DFT results

crystal  symmetry  case  theory  remark  result
rock-salt VO  -  -1.5% biaxial strain parallel to (110)  DFT (LDA)  -  density of states within about 0.4 eV of the Fermi level 0.816 states/eV per atom; largest spin moment on one atom 1.365 μB
NbW2MoSe8  Pmm2  -  DFT (LDA)  -  density of states within about 0.4 eV of the Fermi level 0.295 states/eV per atom
TaWMo2S8  Imm2  -  GFN1-xTB (tight binding)  -  density of states within about 0.4 eV of the Fermi level 0.285 states/eV per atom
trigonal Ti8Al4CN3  P-3m1, No. 164  +1.5% biaxial strain in (10-10), no Poisson relaxation  DFT-PBE  -  density of states within about 0.4 eV of the Fermi level 0.468 states/eV per atom; energy relative to the unstrained cell 6.666 meV/atom; mean in-plane stress, positive in tension 5.209 GPa
tetragonal Pd3Sb  I-4, No. 82  -  DFT (LDA)  -  density of states within about 0.4 eV of the Fermi level 0.387 states/eV per atom
monoclinic ZrWSn2S8  C2/m, No. 12  -  DFT (LDA)  -  density of states within about 0.4 eV of the Fermi level 0.381 states/eV per atom
orthorhombic Ru2NiAl3  Pmmm, No. 47  +1.5% axial strain in the [100] direction  DFT-PBEsol  -  density of states within about 0.4 eV of the Fermi level 0.374 states/eV per atom
monoclinic WTiV2O8  P2/m, No. 10  under 8 GPa pressure  TPSS  -  density of states within about 0.4 eV of the Fermi level 0.406 states/eV per atom; spin polarisation near the Fermi level 77.86 %; largest spin moment on one atom 1.356 μB
trigonal ordered ScTe0.5Se0.5  P3m1, No. 156  -2.25% axial strain in the [1-100] direction  PBE+D3(BJ)  -  density of states within about 0.4 eV of the Fermi level 0.592 states/eV per atom; energy relative to the unstrained cell 3.014 meV/atom; uniaxial stress, positive in tension -1.778 GPa
Pb3Si3C4Ge2  P3m1  at 20 GPa  DFT-PBE  -  density of states within about 0.4 eV of the Fermi level 0.170 states/eV per atom
NbZrSn2O8  P-4m2  on the lattice of NbZrTi2O8  optB88-vdW  doubtful  density of states within about 0.4 eV of the Fermi level 0.243 states/eV per atom
monoclinic HfTi5N6  C2/m, No. 12  +1.6% biaxial strain in (010), no Poisson relaxation  DFT (LDA)  -  density of states within about 0.4 eV of the Fermi level 0.414 states/eV per atom; energy relative to the unstrained cell 10.52 meV/atom; mean in-plane stress, positive in tension 10.96 GPa